Computed values

Compound	Symmetry	Case	Theory	Result
SnCd2SiP4	I-4	(100) face, film thickness 14.4 Å	DFT (PBEsol)	calculated band gap 0.93 eV
UCs2Br6	Fm-3m	(111) face, film thickness 6.4 Å	DFT (PBEsol)	net magnetic moment 0.22 μB per atom
ordered In0.5Al0.5Bi	I-42d	(110) face, film thickness 9.3 Å	sX-LDA	electron affinity 3.87 eV
Sn2Al2La	Fmmm	-	mBEEF	density of states within about 0.4 eV of the Fermi level 0.651 states/eV per atom
Cu3Au-type Cu3Pt	-	iron incorporated on the platinum sublattice (Fe_Pt), 11.1% Fe substitution	r2SCAN meta-GGA	density of states within about 0.4 eV of the Fermi level 0.443 states/eV per atom; spin polarisation near the Fermi level -22.59 %; net spin moment of the cell 3.828 μB; largest spin moment on one atom 3.198 μB
MoW8Nb2	C2/m	-	HSE06 hybrid DFT	density of states within about 0.4 eV of the Fermi level 0.322 states/eV per atom
Cs3Cl2Br	P-3m1	(11-20) face, film thickness 12.4 Å	HSE06 hybrid DFT	electron affinity 1.10 eV
InGa5N5Sb	P3m1	-	r2SCAN meta-GGA	density of states within about 0.4 eV of the Fermi level 0.097 states/eV per atom